According to HSE, the Ru-Mo-Al-Co compound Ru₂MoAl₇Co (Cm) has a net magnetic moment of 0.16 μB per atom.
According to HSE, CuPN2 (I-42d) (-2.4% biaxial strain in the (001) plane) has a volume of 9.3 Å³ per atom.
According to GGA-PBEsol, LiGaMn2O6 (R3) (spins alternating (0001) planes) has a largest spin moment on one atom of 2.544 μB and an energy relative to the ferromagnetic start of -18.74 meV per Mn atom.
According to GGA-PBEsol, barium lithium antimonide (BaLi₄Sb₂) (R3̄m) ([0001], [112̄0] shear strain component = +2.25%) has an onset of strong absorption (10 per μm) of 1.490 eV, a reflectance at 589 nm of 38.15 %, a refractive index at 589 nm of 3.659, an extinction coefficient at 589 nm of 1.399, a refractive index at 193 nm of 0.824 and an extinction coefficient at 193 nm of 1.794.
According to r²SCAN, LiNbO3-type MgTiO₃ has a hole mass (harmonic mean over directions) of 1.980 m_e.
At the HISS level, the Ni-Ag compound NiAg (Pmma) (remark: doubtful: the cell isn't fully relaxed) shows a lowest optical phonon at the zone centre (negative if imaginary) of 73.28 cm⁻¹.
At the GGA-PBEsol level, Cs₂FeBrF₆ (I4/mmm) (moments aligned ferromagnetically) shows a largest spin moment on one atom of 4.047 μB.
According to r²SCAN, vanadium germanide (VGe₂) (P6₂22) has a volume of 14.4 Å³ per atom.
At the MACE-MPA-0 (machine-learned potential) level, the Ni-Pt-Cu-Al compound Ni₂PtCu₄Al₃ (P3m1) shows a bulk modulus of 118 GPa.
At the HSE level, lithium thallium titanium fluoride (LiTlTiF₆) (P312) (under biaxial strain of +3% in the (0001) plane) shows a strain normal to the (0001) plane of -2.341 %.
According to PBE+U, SrSb2Co2O7 (C2) has a formation energy of -1.82 eV per atom.
At the PET-OMAD-S (machine-learned potential) level, Sc4ZnC2Pb (P-6m2) shows a volume of 17.5 Å³ per atom.
According to r2SCAN+D3(BJ), C₆H₆IP (P2₁/m) (-0.8% uniaxial deformation along [010]) has a volume of 13.3 Å³ per atom.
At the GGA-PBEsol level, PdHgF6 (R-3) shows a formation energy of -1.36 eV per atom.
At the r2SCAN+D3(BJ) level, Zr₃S₅Te (P3m1) shows a formation energy of -1.72 eV per atom.
When unstrained CrPt (P4/mmm) is measured, the ordered moment is 2.2 μB (for Cr, neutron diffraction). According to r²SCAN, the Cr-Pt compound CrPt (Pmma) (under biaxial strain of -1% in the (001) plane) has a density of states within about 0.4 eV of the Fermi level of 0.993 states/eV per atom, a largest spin moment on one atom of 3.090 μB, an energy relative to the unstrained cell of 2.926 meV/atom and a mean in-plane stress, positive in tension of -3.392 GPa.